First-principles data

At the r2SCAN level, I2K2MoO12U (P2_1/c) shows a shortest Mo–O distance of 1.72 Å, a shortest I–O distance of 1.79 Å, a shortest U–O distance of 1.79 Å and a shortest K–O distance of 2.69 Å. According to r2SCAN+rVV10, C<sub>16</sub>H<sub>12</sub>N<sub>2</sub>O<sub>6</sub>Zn (No. 2) has a bulk modulus K of 21 GPa. At the r2SCAN level, recoil-free γ-ray resonance absorption by iridium-193 in Mg<sub>5</sub>IrAu (No. 123) shows an Ir Mössbauer isomer shift with respect to iridium metal of 1.21 mm/s. According to HSE06, CaTaNb<sub>2</sub>O<sub>8</sub> (No. 65) has a max. abs. magnetic moment per Nb atom (within atomic spheres) of 0.23 μB. According to r2SCAN, La<sub>2</sub>Fe<sub>3</sub>B<sub>5</sub> (No. 5) has a B 2p orbital occupancy per atom of 2.5 and a band center ε_2p − E<sub>F</sub> of occupied B states of -3.82 eV. According to r2SCAN, HfZrZn (No. 69) has a real part of the dielectric function at 633 nm of -5.6 and an imaginary part of the dielectric constant at a wavelength of 633 nm of 25. At the r2SCAN level, Mg<sub>4</sub>Pd<sub>2</sub>Zn (No. 123) shows a plasma frequency of 6.80 eV, a root-mean-square Fermi velocity of 10.2 ×10⁵ m/s, a bulk resistivity × electron mean free path of 11.3 ×10⁻¹⁶ Ω m², a minimum plasma energy ħω_p of 6.38 eV, a largest principal value of ω<sub>p</sub> of 7.01 eV and a resistivity–mean free path product along the best axis of 10.5 ×10⁻¹⁶ Ω m². At the r2SCAN level, Y<sub>2</sub>NiIr<sub>3</sub> (No. 166) shows an interband imaginary permittivity ε″ at 0.5 eV of 90, an interband imaginary permittivity ε″ at 0.75 eV of 69, an interband imaginary permittivity ε″ at 1 eV of 50, an interband imaginary permittivity ε″ at 1.25 eV of 41, an interband imaginary permittivity ε″ at 1.5 eV of 37 and an interband imaginary permittivity ε″ at 2 eV of 21. According to r2SCAN+U, K<sub>3</sub>Cu<sub>2</sub>CoF<sub>9</sub> (No. 123) has an electric field gradient V<sub>zz</sub> at Cu of 32.1 ×10²¹ V/m², a η<sub>Q</sub>(Cu) of 0.00, a magnitude of the Cu quadrupole coupling constant of 171 MHz, a Cu NQR frequency ν<sub>NQR</sub> (highest line) of 85.3 MHz, an electric field gradient V<sub>zz</sub> at Co of 9.41 ×10²¹ V/m² and a η<sub>Q</sub>(Co) of 0.05. At the r2SCAN+rVV10 level, recoil-free γ-ray resonance absorption by antimony-121 in BaSb<sub>2</sub>S<sub>4</sub> (No. 14) shows a mean IS (vs. InSb) of -5.21 mm/s. According to r2SCAN, Ca<sub>2</sub>AuO<sub>2</sub>Cl (No. 166) has a distance to the convex hull of 0.0 meV per atom, a crystal binding energy relative to isolated atoms of 4.79 eV atom⁻¹, a theoretical density of 5.05 g/cc and a heat of formation with spin-orbit effects included of -2.360 eV atom⁻¹. According to r2SCAN, SrMnPdAs<sub>2</sub> (No. 119) has an average volume per atom of 20.8 A^3/atom. According to r2SCAN, Ca<sub>2</sub>Ir<sub>12</sub>Si<sub>7</sub> (No. 174) has a (ρλ)_max (worst transport axis) of 125 ×10⁻¹⁶ Ω m². At the HSE06 level, KHAs<sub>2</sub>O<sub>6</sub> (No. 14) shows a calculated band-gap energy of 5.12 eV. According to r2SCAN, Rh<sub>4</sub>ZnAl<sub>3</sub> (No. 139) has an average Bader volume of Rh of 20.0 Å^3, an average Bader volume of Zn of 10.2 Å^3 and an average Bader volume of Al of 5.1 Å^3. At the r2SCAN level, Heusler Ni<sub>2</sub>TiIn shows a L* (CIELAB colour) of 75, an a* of 7, a CIE b* of -5 and a CIE 1976 a,b chroma of 9. At the r2SCAN level, Ti<sub>5</sub>NbGa<sub>4</sub> (No. 123) shows an average Bader volume of Ti of 12.1 Å^3, an average Bader volume of Nb of 21.2 Å^3 and an average Bader volume of Ga of 19.8 Å^3. At the r2SCAN level, ThRuH<sub>6</sub> (No. 166) shows a shear modulus μ of 60.3 GPa, a Young's modulus of elasticity of 152 GPa, a Poisson coefficient of 0.26, a theoretical density of 8.25 g/cc, a bulk modulus of 103 GPa and a universal anisotropy index (5G_V/G<sub>R</sub> + K<sub>V</sub>/K<sub>R</sub> − 6) of 0.42. According to r2SCAN, La<sub>3</sub>Au<sub>2</sub>Al<sub>7</sub> (No. 166) has a formation energy per atom of -0.64 eV atom⁻¹. At the r2SCAN level, MgCu2Ge (Cmcm) shows a L* (CIELAB colour) of 82, an a* of -1, a CIE b* of 10 and a CIE 1976 a,b chroma of 10. At the r2SCAN level, BaAl<sub>4</sub>Sb<sub>2</sub>O<sub>12</sub> (No. 87) shows an elastic constant C<sub>11</sub> of 216 GPa, an elastic constant C<sub>12</sub> of 150 GPa, an elastic constant C<sub>13</sub> of 93.2 GPa, an elastic constant C<sub>33</sub> of 387 GPa, an elastic constant C<sub>44</sub> of 101 GPa and an elastic constant C<sub>66</sub> of 81.2 GPa. According to HSE06, Fe<sub>2</sub>HBr<sub>8</sub> (No. 12) has a max. abs. magnetic moment per Fe atom (within atomic spheres) of 3.81 μB and a max. abs. magnetic moment per Br atom (within atomic spheres) of 0.13 μB. At the r2SCAN level, barium tetratitanate (BaTi<sub>4</sub>O<sub>9</sub>) (No. 59) shows an average net Bader charge per Ba atom of 1.67 e, an average net Bader charge per Ti atom of 2.33 e and an average net Bader charge per O atom of -1.22 e. At the r2SCAN shifted to the HSE06 gap level, copper(I) vanadate (Cu<sub>3</sub>VO<sub>4</sub>) (No. 121) shows a n<sub>∞</sub> of 2.74, an electronic contribution to the dielectric constant of 7.52, an index of refraction n for 589 nm light of 3.21, an optical birefringence (λ → ∞) of 0.040, a birefringence Δn at 589 nm of 0.084 and a photon energy at which the direct absorption coefficient reaches 1 μm⁻¹ of 2.44 eV. According to r2SCAN, Ni3AuAl2 (P4/mmm) has a calculated band-gap energy of 0.00 eV. According to r2SCAN, V<sub>4</sub>WMo<sub>5</sub> (No. 123) has an interband imaginary permittivity ε″ at 3 eV of 22 and an interband imaginary permittivity ε″ at 5 eV of 16. According to r2SCAN, Sr<sub>5</sub>LaIn<sub>6</sub> (No. 65) has an interband imaginary permittivity ε″ at 0.5 eV of 53, an interband imaginary permittivity ε″ at 0.75 eV of 25, an interband imaginary permittivity ε″ at 1 eV of 18, an interband imaginary permittivity ε″ at 1.25 eV of 18, an interband imaginary permittivity ε″ at 1.5 eV of 21 and an interband imaginary permittivity ε″ at 2 eV of 17. According to r2SCAN, ThBC (No. 91) has a bulk modulus K of 134 GPa. According to r2SCAN+U, V<sub>2</sub>(HPO<sub>4</sub>)<sub>3</sub>(PO<sub>4</sub>) (No. 1) has an O 2p orbital occupancy per atom of 5.0 and a centroid of the occupied O 2p PDOS (E<sub>VBM</sub> = 0) of -3.72 eV. At the r2SCAN+rVV10 level, CsNpSe2F (P21/m) shows an average Bader volume of Cs of 38.2 Å^3, an average Bader volume of Np of 20.0 Å^3, an average Bader volume of Se of 40.1 Å^3 and an average Bader volume of F of 17.3 Å^3. According to r2SCAN, CaNi<sub>4</sub>Ir (No. 65) has a modulus of the Ni atomic spin moment with SO coupling of 0.55 μB, a modulus of the Ir atomic spin moment with SO coupling of 0.34 μB and a net spin magnetic moment including spin–orbit interaction of 2.27 μB per formula unit. At the r2SCAN level, Y<sub>3</sub>MnAu<sub>5</sub> (No. 148) shows an Y 4d orbital occupancy per atom of 2.2, a band center ε_4d − E<sub>F</sub> of occupied Y states of -2.81 eV, a Mn 3d orbital occupancy per atom of 5.4, a band center ε_3d − E<sub>F</sub> of occupied Mn states of -3.55 eV, an Au 5d orbital occupancy per atom of 9.6 and a band center ε_5d − E<sub>F</sub> of occupied Au states of -5.06 eV.